Formula  Theory  Remark  Result
Ru-terminated caesium chloride-type RuSi(111)–Ni(111) interface  r2SCAN+rVV10  this method failed its lab check  work of separation W$_{sep}$ 3.60 J/m²; work of adhesion W$_{ad}$ (at most 2γ_metal) 3.60 J/m²; contact angle 63 deg
monolayer MoTe2 on Pb(110)  r2SCAN+rVV10  -  W$_{ad}$ (unrelaxed) 0.447 J/m²; equilibrium interlayer distance d$_{eq}$ 3.203 Å; WF of the contact 3.772 eV; change in vacuum level upon adsorption of the 2D material 0.335 eV
VPt$_{2}$/GaN(000$\bar{1}$) Schottky junction  r2SCAN with HSE06 band edges  this method failed its lab check  n-type SBH 0.63 eV; p-type SBH 2.52 eV
film of YCuS$_{2}$(100) on CrN(100)  r2SCAN+rVV10  -  work of separation W$_{sep}$ 0.79 J/m²; minimum distance across the interface d$_{min}$ 2.36 Å; interface dipole Δ 1.01 eV
largely disordered LuW deposited on a-Al$_{2}$O$_{3}$  DFT-r2SCAN  a learned potential made the glass  workfunction of the detached gate metal 3.102 eV; W$_{sep}$ (unrelaxed) 4.626 J/m²
Ru deposited on a-HfO$_{2}$  r2SCAN with HSE06 band edges  a learned potential made the glass; doubtful  p-type SBH 3.402 eV
TiS/4H-SiC(000$\bar{1}$) Schottky junction  DFT-r2SCAN  -  specific interfacial energy 1.28 J/m²
film of Si$_{2}$N$_{2}$O(010) on Ta(100)  r2SCAN+rVV10  this method missed its lab check  bulk static ε$_{r}$ of the film material along the surface normal 6.12; surface-normal component of the film material's bulk electronic dielectric tensor 3.27
ZrSi/In$_{2}$AsP(001) Schottky junction  DFT-r2SCAN  -  specific interfacial energy 0.37 J/m²
W$_{3}$Co deposited on a-HfSiO$_{4}$  DFT-r2SCAN  a learned potential made the glass  workfunction of the detached gate metal 4.244 eV; W$_{sep}$ (unrelaxed) 1.748 J/m²
film of TiC(100) on tetragonal ZrO$_{2}$(100)  r2SCAN+rVV10  this method failed a lab check: work of separation  work of separation W$_{sep}$ 1.31 J/m²
amorphous Si0.6Ga0.4O1.8 on Si  DFT-r2SCAN  a learned potential made the glass; this method failed its lab check  gate insulator density ρ$_{ins}$ 2.981 g/cm³; ε$_{inf}$ (insulator) 2.413